An O atom (bonded to 1 In, 1 Ga and 1 Zn; to 1 In, 1 Ga and 2 Zn without the defect; 3.45 Å from the defect) at an O vacancy (charge 0; the missing O was bonded to 1 In, 1 Ga and 1 Zn; nearest metals Zn at 1.3 Å, Ga at 2.0 Å, In at 2.4 Å, Ga at 3.2 Å and Ga at 3.5 Å) in amorphous InGaZnO4 cooled from the melt at 270 K/ps was studied in HSE06 on r²SCAN geometries (remark: such values missed their lab check; a learned potential made the glass), where its ¹⁷O quadrupole coupling constant (C_Q) equals -4.15 MHz.
An O atom (bonded to 2 In and 1 Ga; 1.89 Å from the defect) at interstitial H (charge +1; as a hydroxyl; nearest metals In at 2.4 Å, Ga at 2.6 Å, In at 2.7 Å, In at 2.9 Å and Ga at 3.2 Å) in amorphous InGaO_x (In/Ga = 3/1) was studied in HSE06 on r²SCAN geometries (remark: such values missed their lab check; a learned potential made the glass), where its ¹⁷O quadrupole coupling constant (C_Q) equals 2.88 MHz.
An O atom (bonded to 3 Ga; 3.55 Å from the defect) (the higher in coupling of 2 such) at interstitial H (charge +1; as a hydroxyl; nearest metals Ga at 2.4 Å, Ga at 2.5 Å, Ga at 2.6 Å, Ga at 2.6 Å and Ga at 2.7 Å) in amorphous Ga2O3 was studied in DFT-r2SCAN (remark: such values missed their lab check; a learned potential made the glass), where its ¹⁷O quadrupole coupling constant (C_Q) equals 6.11 MHz and its quadrupolar asymmetry equals 0.34.
Within DFT-r2SCAN, an O atom (bonded to 4 Zn; 3.48 Å from the defect) at an O vacancy (charge 0; the missing O was bonded to 1 Ga and 2 Zn; nearest metals Zn at 1.5 Å, Ga at 1.6 Å, Zn at 1.8 Å, Zn at 3.4 Å and In at 3.6 Å) in amorphous 1:1:4 indium-gallium-zinc oxide (remark: such values missed their lab check; a learned potential made the glass; the sign means little, as η is near 1) is found to have a ¹⁷O quadrupole coupling constant (C_Q) of -2.53 MHz and a quadrupolar asymmetry of 0.96.